Computed values

r2SCAN meta-GGA predicts that CaLa (P4/nmm) has a formation energy from the elements of 0.0 eV atom⁻¹.
HSE06 hybrid DFT predicts that Mg₂Zn₂SeTe₃ (P1) has a theoretical widest band gap in the vicinity of the Fermi level of 1.777 eV and a theoretical ε(lowest unoccupied) − ε(highest occupied) of 1.777 eV.
optPBE-vdW gives Ca₂Ir₃PdGe₄ (P4̄m2) a near-Fermi-level density of states (DOS, window half-width ≈ 0.4 eV) of 0.532 states/eV per atom.
HSE06 hybrid DFT gives a neutral As-site vacancy (V_As) (site 1 of 2) in Y₄BiAs₂Se (P2/m) (pure-element reservoirs, 32-atom supercell) (remark: doubtful: it includes the strain energy of another functional's geometry) a formation enthalpy of 4.3 eV.
r2SCAN meta-GGA gives SmB2C2 (P4/mbm) a near-Fermi-level density of states (DOS, window half-width ≈ 0.2 eV) of 0.662 states/eV per atom, a DOS spin polarization near E_F of 88.34 % and a largest on-site spin moment of 5.265 μ_B.
HSE06 hybrid DFT predicts that La substituting for Sc (9-fold site) in Sc6Ru5Sn (C2/m) (1 in 12) has a near-Fermi-level density of states (DOS, window half-width ≈ 0.4 eV) of 0.327 states/eV per atom.
mBEEF predicts that Ca2Co4Ga5Ge (P1) (far pair) has a near-Fermi-level density of states (DOS, window half-width ≈ 0.4 eV) of 0.565 states/eV per atom.
HSE06 hybrid DFT gives a neutral Pt-site vacancy (V_Pt) in PtNi₄ (I4/m) (in the nickel-rich limit, using a cell of 30 atoms) (remark: doubtful: it includes the strain energy of another functional's geometry) a formation enthalpy of 0.1 eV.
MACE-MPA-0 (machine-learned potential) predicts that a neutral Bi vacancy (site 3 of 3) in Ge4Bi3InTe10 (Pm) (36-atom cell, from the pure elements) (remark: doubtful: it includes the strain energy of another functional's geometry) has a formation enthalpy of 0.6 eV.
r2SCAN meta-GGA gives the (100) MgAg₂TiS₄ surface (I4̄) (5.6 Å thick layer) an electron affinity of 4.1 eV.
r2SCAN meta-GGA gives SrCuZn (P6̄2m) an average volume per atom of 22 A^3/atom.
PET-OMat-S (machine-learned potential) predicts that CsScGeBr₆ (P312) has a formation energy from the elements of -1.5 eV atom⁻¹.